Simulation summary

crystal	space group	functional	remark	A_FS (sum of spin-up and spin-down) [Å⁻²]	v_F (Fermi-surface average) [×10⁵ m/s]	DOS at E_F [states/(eV atom)]
D019 Al3Y	P63/mmc	LAK	not checked against measurements	17.2	7.31	0.313